* interstitial H in amorphous In-Ga-Sn-Zn oxide (In:Ga:Sn:Zn = 2:1:1:2): r2SCAN + transition-state theory (remark: a learned potential made the glass; the activation energy is too high, to judge by measurements on In-Ga-Zn oxides) standard deviation among samples of the activation energy of the defect diffusivity D, charge +1, 100 to 400 °C 0.19 eV